First-principles data

Crystal & Space group & System & Method & Remark & Result \\
\hline
Cu1 Mn1 Pt3 (001) & Cmcm & 5.8 Å film & HSE12s & not the ground state & average DOS within approximately ±0.2 eV of the Fermi level 0.323 states/eV per atom; near-E_F spin polarization -10.01 %; maximum spin magnetic moment on a single atom 4.620 μ_B \\
Al1 Mg3 Zn1 (110) & C2/m & 8.4 Å film & HSE & - & average DOS within approximately ±0.2 eV of the Fermi level 0.402 states/eV per atom \\
Al1 Au2 & - & film with its surfaces parallel to the (110) planes, about 10 Å thick & DFT-LDA & - & average DOS within approximately ±0.2 eV of the Fermi level 0.251 states/eV per atom \\
Ca3 Ge1 In3 Pd2 & P-62m & - & GGA-PBEsol & doubtful & average DOS within approximately ±0.2 eV of the Fermi level 0.393 states/eV per atom \\
Hf3Se & Cmcm & - & r²SCAN & - & average DOS within approximately ±0.2 eV of the Fermi level 0.574 states/eV per atom \\
Ca2PdAu & Fm-3m & (110) surface, 10.0 Å film & HSE & - & average DOS within approximately ±0.2 eV of the Fermi level 0.329 states/eV per atom \\
Au2 Pd1 Sn4 (110) & C2/m & 7.8 Å film & r2SCAN+D3(BJ)-ATM & - & average DOS within approximately ±0.2 eV of the Fermi level 0.440 states/eV per atom \\
Co2 Ni1 W1 (100) & I-4m2 & 3.5 Å film & PBEsol+SOC & - & average DOS within approximately ±0.2 eV of the Fermi level 1.757 states/eV per atom; maximum spin magnetic moment on a single atom 1.570 μ_B; magnitude of the largest atomic orbital magnetic moment 0.109 μ_B \\
SrRhZn & Pnma & (010) surface, 9.0 Å film & HSEsol+SOC & - & average DOS within approximately ±0.2 eV of the Fermi level 0.312 states/eV per atom \\
Ge2 Pd1 Y3 Zn3 & P-62m & - & r2SCAN+D3(BJ) & - & average DOS within approximately ±0.2 eV of the Fermi level 0.359 states/eV per atom \\
Cd1 Sn2 Te3 & I4/mmm & - & r²SCAN & - & average DOS within approximately ±0.2 eV of the Fermi level 0.158 states/eV per atom \\
Ga3 Pd1 Rh2 Sc3 (10-10) & P-62m & 12.4 Å film & r²SCAN & doubtful & average DOS within approximately ±0.2 eV of the Fermi level 0.693 states/eV per atom \\
Ni5Zn2As & I4/mmm & - & rMS-RPBEl & - & average DOS within approximately ±0.2 eV of the Fermi level 0.817 states/eV per atom \\
YAuBi2 & P4/nmm & (101) surface, 8.3 Å film & r²SCAN & - & average DOS within approximately ±0.2 eV of the Fermi level 0.444 states/eV per atom \\
Pd1 Ru1 Ti4 (110) & P4/mmm & 4.3 Å film & GGA-PBEsol & - & average DOS within approximately ±0.2 eV of the Fermi level 1.298 states/eV per atom \\
C1 V2 & - & film with its surfaces parallel to the (110) planes, about 7 Å thick & r²SCAN & - & average DOS within approximately ±0.2 eV of the Fermi level 0.811 states/eV per atom \\
Al1 C4 Nb2 Ti1 (010) & C2/m & 7.7 Å film & r2SCAN+SOC & - & average DOS within approximately ±0.2 eV of the Fermi level 0.314 states/eV per atom \\
As1 Ga2 In1 N2 & Imm2 & - & r²SCAN & - & average DOS within approximately ±0.2 eV of the Fermi level 0.102 states/eV per atom \\
Ir4 Nb5 Rh1 & P4/mmm & - & GGA-PBEsol & - & average DOS within approximately ±0.2 eV of the Fermi level 0.817 states/eV per atom; G_VRH 108.6 GPa; Young's modulus (Voigt–Reuss–Hill average) 287.6 GPa; elastic stiffness constant C11 443.7 GPa; elastic stiffness constant C12 137.5 GPa; elastic stiffness constant C13 215.2 GPa \\
HfTiNbSn & P4mm & - & r²SCAN & - & average DOS within approximately ±0.2 eV of the Fermi level 0.645 states/eV per atom; avg. Fermi velocity v_F 3.966 10⁵ m/s \\
Mg1 Pt2 Si2 Y1 & P-3m1 & - & v2-sregTM & - & average DOS within approximately ±0.2 eV of the Fermi level 0.383 states/eV per atom \\
Sc3AgIn2 & P4/mmm & - & r2SCAN+SOC & - & average DOS within approximately ±0.2 eV of the Fermi level 0.716 states/eV per atom \\
body-centered cubic Na (111) & - & 9.6 Å film & r²SCAN & - & average DOS within approximately ±0.2 eV of the Fermi level 0.529 states/eV per atom \\
Sc1 Se1 Te1 (010) & Cmcm & 21.7 Å film & SOGGA & doubtful & average DOS within approximately ±0.2 eV of the Fermi level 0.611 states/eV per atom \\
Al1 Lu1 Pt1 (100) & Pnma & 10.0 Å film & GGA-PBEsol & doubtful & average DOS within approximately ±0.2 eV of the Fermi level 0.575 states/eV per atom \\
Ag1 Cu5 (110) & Amm2 & 5.5 Å film & r²SCAN & doubtful & average DOS within approximately ±0.2 eV of the Fermi level 0.311 states/eV per atom \\
SrCuO2 & Cmcm & - & r2SCAN+D3(BJ)-ATM & - & average DOS within approximately ±0.2 eV of the Fermi level 0.167 states/eV per atom \\
C2 Ge1 In1 Sc4 (11-20) & P-6m2 & 6.6 Å film & r²SCAN & - & average DOS within approximately ±0.2 eV of the Fermi level 0.343 states/eV per atom \\
Ag4Cu & C2/c & (001) surface, 9.2 Å film & DFT-LDA & - & average DOS within approximately ±0.2 eV of the Fermi level 0.304 states/eV per atom \\
Ni1 Ru1 Sc2 & P4/mmm & - & r²SCAN & - & average DOS within approximately ±0.2 eV of the Fermi level 0.382 states/eV per atom \\
Au1 Rh2 Zr2 (100) & P4/mbm & 3.7 Å film & r2SCAN+SOC & - & average DOS within approximately ±0.2 eV of the Fermi level 1.204 states/eV per atom \\
Sr3Al2Sn2 & Immm & (100) surface, 11.1 Å film & HSE12s & - & average DOS within approximately ±0.2 eV of the Fermi level 0.638 states/eV per atom \\